When Sc₂GaP (scandium gallium phosphide) (Cmcm) is calculated with DFT (LDA), the cell volume per atom is 18.2 Å3/atom.